Calculations on B4O12SrV3 in #1 with r2SCAN+U yield an electron effective mass m* of 22.00 m_0.